Simulation summary

formula & symmetry & case & theory & remark & result \\
\hline
eta-Ni$_{3}$Ti(0001) slab & P6$_{3}$/mmc & 14.4-Å-thick slab & SevenNet-l3i5 (machine-learned potential) & - & E$_{surf}$ 1.75 J/m2 \\
Zr5Sn3Si & P63/mcm & Sb substituting for Sn, 1 in 12 & HSE06 & doubtful: it includes the strain energy of another functional's geometry & substitution energy E$_{sub}$ -0.61 eV \\
Hg$_{2}$Cd$_{4}$SSe$_{5}$ & R3 & - & HSE06 & - & calculated maximum bandgap in the neighbourhood of the Fermi energy 1.000 eV; calculated energy separation between the highest filled and lowest empty states 1.000 eV \\
Nb2GaN & P63/mmc & - & r²SCAN & doubtful: it relaxed to a cell whose proportions differ from the given one's by over 8% & density of states N(E) averaged over approximately E$_{F}$ ± 0.4 eV 0.334 states/eV per atom \\
Ag2SnSSe2 & Cmc21 & (010) surface, 10.9 Å film & r²SCAN & - & E$_{surf}$ 0.27 J/m2 \\
BiSc$_{3}$Te$_{2}$(1 1 0) slab & I4/mmm & 5.8-Å-thick slab & r²SCAN & - & electron work function 3.74 eV \\
PuRu2Si2 & I4/mmm & - & PBEsol & - & calculated band gap 0.00 eV \\
Ba3SrTa2O9 & P-3m1 & - & SevenNet-l3i5 (machine-learned potential) & - & bulk elastic modulus 87 GPa \\
α-V$_{2}$Cu$_{3}$O$_{8}$ & P-1 & Bi atom occupying a Cu lattice site (4-fold site), substitution level 1/6 & HSE12s & - & calculated energy separation between the highest filled and lowest empty states 0.000 eV; net magnetic moment of the simulation cell (spin only) 4 μB; largest single-site spin moment (m$_{max}$) 0.817 μB \\
Hf$_{2}$VS$_{6}$ & P-31m & - & rVV10 & - & atomic volume 21.1 Å3/atom \\
MgTa2O6 & P42/mnm & Re substituting for Ta, 1 in 8 & PBEsol & - & substitution energy E$_{sub}$ 5.61 eV \\
Cu$_{2}$V(1 0 1) slab & I4/mmm & 9.8-Å-thick slab & HSE06 & - & calculated band gap 0.00 eV \\